Relaxed structures from a DFT study of Sc on Ga's site next to interstitial N in GaN (P63mc)

They can include metastable forms and reference structures, such as a clean host or a free molecule. Learned potentials proposed many of the starting structures, and made any amorphous part.

A periodic cell (Ga149N151Sc, charge -1), relaxed in r2SCAN:
301
Lattice="15.919 0 0 -7.9595 13.7863 0 0 0 15.5531" pbc="T T T"
Ga 0.008 1.839 0
Ga 3.184 1.836 -0.001
Ga 6.362 1.836 0.005
Ga 9.535 1.83 0.025
Ga 4.767 4.598 0.007
Ga 7.941 4.601 0.024
Ga -3.182 7.357 0.008
Ga 3.179 7.356 -0.001
Ga 6.361 7.358 0.004
Ga 9.539 7.362 0.023
Ga -4.776 10.11 0.004
Ga -1.594 10.109 0
Ga 1.588 10.109 0
Ga 4.772 10.115 -0.001
Ga 7.956 10.114 0.006
Ga -6.367 12.867 -0.001
Ga -3.185 12.865 0.001
Ga -0.005 12.865 0.001
Ga 3.179 12.865 0.008
Ga 6.367 12.866 0.007
N 0.009 1.836 1.949
N 12.734 1.842 1.92
N -1.593 4.594 1.929
N 1.597 4.599 1.943
N 11.141 4.595 1.938
N 0.002 7.354 1.945
N 3.186 1.837 1.952
N 6.365 1.838 1.958
N 9.542 1.836 1.972
N 4.774 4.598 1.958
N 7.949 4.602 1.972
N -3.184 7.356 1.958
N 3.184 7.356 1.952
N 6.364 7.356 1.957
N 9.544 7.356 1.971
N -4.775 10.109 1.958
N -1.594 10.109 1.954
N 1.59 10.109 1.953
N 4.774 10.109 1.952
N 7.959 10.11 1.959
N -6.365 12.865 1.952
N -3.184 12.865 1.955
N -0.004 12.865 1.954
N 3.182 12.861 1.958
N 6.368 12.861 1.957
Ga 1.595 0.917 2.59
Ga 4.775 0.917 2.594
Ga 7.955 0.916 2.599
Ga 11.149 0.922 2.574
Ga 14.323 0.924 2.566
Ga 0.001 3.678 2.565
Ga 3.183 3.676 2.587
Ga 6.363 3.675 2.599
Ga 9.554 3.682 2.585
Ga 12.733 3.674 2.57
Ga -1.591 6.43 2.573
Ga 1.592 6.435 2.584
Ga 4.773 6.436 2.593
Ga 7.953 6.438 2.603
Ga 11.143 6.426 2.585
Ga -3.183 9.189 2.597
Ga -0.001 9.189 2.589
Ga 3.183 9.193 2.591
Ga 6.365 9.193 2.594
Ga 9.551 9.193 2.6
Ga -4.775 11.946 2.594
Ga -1.592 11.946 2.595
Ga 1.589 11.947 2.592
Ga 4.775 11.947 2.591
Ga 7.961 11.949 2.592
N 1.602 0.913 4.539
N 4.779 0.915 4.545
N 7.956 0.916 4.548
N 11.14 0.915 4.529
N 14.336 0.915 4.522
N 0.021 3.673 4.512
N 3.193 3.674 4.538
N 6.369 3.674 4.548
N 9.553 3.681 4.541
N 12.743 3.672 4.534
N -1.587 6.442 4.523
N 1.597 6.437 4.536
N 4.777 6.436 4.545
N 11.145 6.429 4.544
N -3.183 9.187 4.549
N 0.001 9.191 4.542
N 3.186 9.193 4.543
N 6.368 9.192 4.546
N -4.772 11.944 4.547
N -1.591 11.945 4.547
N 1.588 11.946 4.542
N 4.778 11.946 4.539
N 7.967 11.944 4.542
N 7.957 6.437 4.552
N 9.554 9.19 4.551
Ga -1.565 4.599 5.137
Ga 0.007 1.839 5.163
Ga 3.188 1.837 5.182
Ga 6.368 1.837 5.188
Ga 9.55 1.841 5.172
Ga 12.74 1.821 5.162
Ga 1.602 4.597 5.17
Ga 4.779 4.597 5.182
Ga 7.96 4.597 5.184
Ga 11.149 4.59 5.181
Ga -3.181 7.345 5.181
Ga 9.554 7.349 5.186
Ga 0.004 7.352 5.176
Ga 3.185 7.355 5.183
Ga 6.367 7.356 5.189
Ga -4.772 10.107 5.189
Ga -1.591 10.106 5.186
Ga 1.592 10.11 5.182
Ga 4.777 10.113 5.186
Ga 7.961 10.109 5.185
Ga -6.364 12.865 5.185
Ga -3.182 12.865 5.186
Ga 0 12.866 5.188
Ga 3.184 12.864 5.171
Ga 6.372 12.866 5.172
N 0.023 1.841 7.109
N 3.195 1.838 7.132
N 6.368 1.839 7.138
N 9.539 1.847 7.121
N 12.74 1.802 7.107
N -1.526 4.611 7.064
N 1.623 4.604 7.117
N 4.784 4.603 7.13
N 7.956 4.603 7.132
N 11.153 4.583 7.147
N -3.182 7.34 7.137
N 9.552 7.347 7.138
N 0.011 7.357 7.127
N 3.19 7.359 7.134
N 6.368 7.358 7.14
N -4.77 10.103 7.14
N -1.592 10.105 7.139
N 1.593 10.108 7.132
N 4.778 10.112 7.137
N 7.963 10.104 7.134
N -6.36 12.862 7.135
N -3.181 12.864 7.138
N -0.001 12.867 7.14
N 3.181 12.851 7.117
N 6.377 12.852 7.117
Ga 11.12 0.906 7.748
Ga 12.799 3.676 7.668
Ga 1.603 0.917 7.775
Ga 4.78 0.916 7.778
Ga 7.96 0.922 7.784
Ga 14.361 0.908 7.765
Ga 0.038 3.675 7.758
Ga 3.2 3.677 7.77
Ga 6.368 3.678 7.773
Ga 9.543 3.679 7.783
Ga -1.579 6.425 7.761
Ga 1.601 6.435 7.771
Ga 4.778 6.437 7.776
Ga 7.957 6.436 7.781
Ga 11.143 6.423 7.785
Ga -3.181 9.178 7.782
Ga 0.004 9.189 7.773
Ga 3.186 9.196 7.775
Ga 6.368 9.196 7.778
Ga 9.553 9.187 7.774
Ga -4.771 11.942 7.779
Ga -1.59 11.944 7.779
Ga 1.592 11.944 7.774
Ga 7.965 11.944 7.774
Ga 4.78 11.956 7.771
N 13.265 3.598 9.483
N 11.013 0.847 9.67
N 14.498 0.817 9.675
N 1.649 0.902 9.724
N 4.785 0.907 9.729
N 7.934 0.918 9.735
N 0.167 3.664 9.701
N 3.23 3.67 9.72
N 6.328 3.671 9.723
N 9.417 3.69 9.721
N 1.609 6.444 9.727
N 4.774 6.441 9.73
N 7.939 6.449 9.737
N -1.563 6.473 9.713
N 11.097 6.485 9.73
N -3.183 9.173 9.735
N 0.003 9.198 9.724
N 3.186 9.2 9.728
N 6.363 9.2 9.731
N 9.548 9.207 9.725
N -4.763 11.935 9.73
N -1.593 11.938 9.731
N 1.571 11.923 9.725
N 7.991 11.914 9.723
N 4.778 11.957 9.729
Ga 0.052 1.829 10.346
Ga -1.374 4.651 10.34
Ga 3.208 1.836 10.367
Ga 6.359 1.837 10.372
Sc 12.74 1.768 10.377
Ga 9.531 1.856 10.373
Ga 1.674 4.604 10.372
Ga 4.776 4.605 10.374
Ga 7.873 4.607 10.381
Ga -3.188 7.323 10.378
Ga 0.018 7.374 10.368
Ga 3.189 7.367 10.369
Ga 6.354 7.369 10.375
Ga 9.518 7.397 10.38
Ga -4.77 10.102 10.37
Ga -1.595 10.101 10.367
Ga 1.587 10.105 10.371
Ga 4.774 10.123 10.369
Ga 7.962 10.106 10.374
Ga 3.151 12.845 10.361
Ga 6.412 12.836 10.364
Ga -6.354 12.859 10.363
Ga -3.18 12.861 10.368
Ga -0.004 12.868 10.366
N 12.287 3.689 10.546
Ga 10.831 4.745 10.512
N 0.01 1.833 12.314
N 3.191 1.839 12.323
N 6.358 1.84 12.328
N 9.537 1.845 12.335
N -1.529 4.616 12.285
N 1.611 4.6 12.325
N 4.762 4.604 12.327
N 7.901 4.605 12.335
N -3.197 7.343 12.331
N 0.002 7.361 12.32
N 3.181 7.36 12.322
N 6.354 7.363 12.328
N 9.52 7.387 12.333
N -4.778 10.107 12.326
N -1.595 10.106 12.322
N 1.586 10.107 12.324
N 4.77 10.115 12.323
N 7.952 10.113 12.326
N 6.379 12.849 12.324
N -6.363 12.862 12.321
N -3.184 12.864 12.323
N -0.006 12.864 12.322
N 3.168 12.856 12.32
N 12.743 1.75 12.481
N 10.96 4.685 12.467
Ga 12.675 3.696 12.677
Ga 1.596 0.918 12.954
Ga 4.774 0.915 12.964
Ga 7.952 0.917 12.962
Ga 11.124 0.907 12.999
Ga 14.349 0.899 12.997
Ga 0.009 3.671 12.957
Ga 3.184 3.675 12.968
Ga 6.337 3.676 12.976
Ga 9.471 3.671 13.028
Ga -1.592 6.425 12.955
Ga 1.59 6.435 12.958
Ga 4.768 6.439 12.965
Ga 7.944 6.441 12.971
Ga 11.105 6.484 13.023
Ga -3.185 9.184 12.96
Ga -0.003 9.19 12.963
Ga 3.181 9.196 12.961
Ga 6.361 9.199 12.964
Ga 9.54 9.208 12.973
Ga -4.774 11.946 12.961
Ga -1.594 11.944 12.96
Ga 1.585 11.943 12.963
Ga 7.963 11.946 12.965
Ga 4.773 11.957 12.956
N 12.721 3.697 14.83
N 1.599 0.916 14.91
N 4.774 0.915 14.917
N 7.947 0.914 14.919
N 11.115 0.91 14.948
N 14.347 0.909 14.945
N 0.002 3.674 14.91
N 3.182 3.675 14.919
N 6.353 3.676 14.928
N -1.595 6.439 14.909
N 1.591 6.437 14.911
N 4.771 6.436 14.919
N 7.952 6.438 14.926
N -3.185 9.194 14.915
N -0.003 9.191 14.915
N 3.181 9.193 14.915
N 6.364 9.195 14.918
N 9.546 9.198 14.926
N -4.775 11.946 14.916
N -1.595 11.945 14.914
N 1.586 11.944 14.917
N 7.961 11.947 14.919
N 4.773 11.951 14.914
N 9.514 3.665 14.967
N 11.132 6.465 14.961
Ga 12.731 1.872 15.484
Ga -1.624 4.581 15.508
Ga 1.586 4.597 15.545
Ga 11.151 4.589 15.513
Ga -0.005 7.349 15.546
